Within r²SCAN, against HSE06's band edges, interstitial H in Ho3ScO6 (R-3) (remark: 4f levels left out) is found to have a donor ionization energy ΔE_D from the conduction band edge of 2.44 eV, a deepest defect transition level, from the nearer of the VBM and CBM of 2.44 eV, an E_A − E_V of 3.65 eV and a ΔE_form(H_i, q = +1) at the VBM of -1.79 eV.

Interstitial B in Ti3SiN2 (P63/mmc) was studied in DFT-r2SCAN, where its binding energy of a single interstitial B atom equals -0.76 eV, its partial atomic volume of a single added B atom equals 3.3 Å^3 and its change in the cell's net magnetic moment due to a single boron interstitial equals 0.00 μB.

Within an optimally tuned hybrid (PBE-based, with a spin-orbit correction), In3AlN4 (Cm) is found to have a computed lowest direct band gap minus fundamental band gap from the optimally tuned hybrid of 0.00 eV.

tetragonal Zn3BeS4 (No. 121) was studied in DFT-r2SCAN, where its ε_∞ (r2SCAN) equals 5.33.